Computed values

| formula | symmetry | theory | shear modulus μ [GPa] | tensile modulus [GPa] |
|---|---|---|---|---|
| β-sodium tetrahydroborate | P4₂/nmc, #137 | r²SCAN | 12.1 | 31 |